Computed values

[HSE06 ΔSCF on r2SCAN+rVV10 geometries] β-Si3N4(0001) (6.0 NH2/nm², 6.0 NH/nm²), C atom (in a molecule with no bond to the surface; bonded to 2 H, O and C; one of 4 alike) of intact adsorbed Si(OEt)4, adsorbed at an areal density of 0.67/nm² (remark: not checked against measurements): C 1s binding energy shift relative to the C bonded to 2 H, O and C in Si(OEt)4 vapor = -0.97 eV